First-principles data

Task: estimate the PET-OMat-S (machine-learned potential) result for the (100) surface of Cu2Sb-type MnAlGe (space group P4/nmm) (5.8 Å film).
Answer: surface energy γ 1.35 J/m2

Task: estimate the DFT-PBEsol result for the tetragonal ordered Cd0.2Zn0.8Se(100) surface (space group I-4m2) (4.1 Å slab) (remark: doubtful: it includes the strain energy of another functional's geometry).
Answer: surface energy γ 0.38 J/m2

Task: estimate the DFT-PBEsol result for the hcp Lu(0001) surface (5.5 Å slab) (remark: doubtful: it includes the strain energy of another functional's geometry).
Answer: surface energy γ 1.19 J/m2

Task: estimate the DFT-r2SCAN result for the cubic K2PdCl6(111) surface (space group Fm-3m) (17.2 Å slab) (remark: doubtful: it includes the strain energy of another functional's geometry).
Answer: surface energy γ 0.10 J/m2